crystal & case & theory & remark & quadrupole coupling C_Q of ⁶⁷Zn [MHz] \\
\hline
low-density amorphous structure of InGaZnO4 at 4.75 grams per cubic centimetre & Zn atom (bonded to 4 O at 1.97 to 2.02 Å), defect-free, melt-quenched sample 5 & LAK on r²SCAN geometries & such values missed their lab check; a learned potential made the glass & 29.9 \\